* ilmenite-type ZnGeO3 (R-3): DFT-r2SCAN crystal density 6.26 g/cc, energy above the lowest-energy combination of other phases 16 meV per atom, cohesive energy 4.53 eV/atom